Simulation summary

We ran DFT-PBEsol on triclinic In2Ga3AlAs6 [P1, #1] (-1.2% biaxial strain in the (001) plane) (remark: doubtful: it relaxed to a cell whose proportions differ from the given one's by over 8%) and found that its theoretical band gap is 0.25 eV. When cubic LaAlO3 [Pm-3m] (+1% biaxial strain in the (001) plane, other dimensions held) is calculated with DFT-PBEsol (remark: doubtful), the harmonic mean of the directional hole effective masses is 0.898 m0.